Calculated properties

Q: What does rev-vdW-DF2 give for the reaction Al(acac)(CH3)2* → Al(CH3)2* + acac* on Mo(110) (acac: acetylacetonate) (remark: this method puts whole depositions too far uphill)?
A: The reaction energy at infinite separation of the adsorbed species is 0.36 eV.

Task: estimate the optB88-vdW//rev-vdW-DF2 result for the elementary step CCHCHCHC* → CHCHCHC* + C* over Ru(0001) in the presence of 3.9 preadsorbed N* per nm² (lateral cell area: 1.02 nm²) (remark: not checked against measurements; the layer rearranges into a higher form than its reference, and a lower one may exist; the search may have missed a lower arrangement of the layer).
Answer: reaction energy at infinite separation of the adsorbed species 1.20 eV